DFT results

Task: estimate the DFT-HSE06 result for a neutral Si vacancy (next to 2 Si, 4 Ta and 2 V) in TiTa2VSi8 (C2) (36-atom cell, from the pure elements) (remark: doubtful: it includes the strain energy of another functional's geometry).
Answer: defect formation energy -0.90 eV

Q: What does r2SCAN+SOC give for a neutral Ta vacancy in LaTa2N4 (Cmcm) (42-atom cell, from the pure elements)?
A: The defect formation energy is 4.62 eV.

Task: estimate the DFT-PBEsol result for a neutral Y-on-Mg antisite defect in YLa2MgO (P4/mmm) (supercell size: 40 atoms, reference: pure elements).
Answer: defect formation energy 0.35 eV

Task: estimate the DFT-HSE06 result for a neutral P vacancy (site 4 of 4) in GaAl7N4P4 (Cm) (48-atom cell, from the pure elements) (remark: doubtful: it includes the strain energy of another functional's geometry).
Answer: defect formation energy 1.93 eV

Q: What does DFT (LDA) give for a neutral Hf-on-Ti antisite defect (site 1 of 4) in NbTi4HfN6 (P3m1) (supercell size: 48 atoms, reference: pure elements) (remark: doubtful: it includes the strain energy of another functional's geometry)?
A: The defect formation energy is -0.11 eV.

Q: What does DFT-r2SCAN give for a neutral Br vacancy (site 1 of 2) in Na2AgSbBr6 (R3) (40-atom cell, from the pure elements)?
A: The defect formation energy is 2.58 eV.

Task: estimate the DFT (LDA) result for a neutral As vacancy (site 1 of 5) in Ga3Al3PAs5 (P1) (24-atom cell, from the pure elements) (remark: doubtful: it includes the strain energy of another functional's geometry).
Answer: defect formation energy 3.35 eV

Task: estimate the DFT-PBEsol result for neutral interstitial O in Ga2Zn2Ca2Ba (R-3m) (supercell size: 28 atoms, reference: pure elements).
Answer: defect formation energy -4.83 eV

Task: estimate the DFT-PBEsol result for neutral interstitial La in Ru2LaGeP (I4mm) (supercell size: 25 atoms, reference: pure elements).
Answer: defect formation energy 6.21 eV

Q: What does MS0 give for the neutral H vacancy in portlandite CaH2O2 (supercell size: 45 atoms, reference: pure elements) (remark: doubtful: it includes the strain energy of another functional's geometry)?
A: The defect formation energy is 2.57 eV.

Q: What does DFT-PBEsol give for neutral interstitial He in ZrMnO3 (R3c) (supercell size: 40 atoms, reference: pure elements)?
A: The defect formation energy is 1.05 eV.

Task: estimate the PET-MAD-S 1.6 (machine-learned potential) result for the neutral Se vacancy (site 3 of 6) in TiZrSe3Te (Pm) (supercell size: 24 atoms, reference: pure elements) (remark: doubtful: it includes the strain energy of another functional's geometry).
Answer: defect formation energy 3.12 eV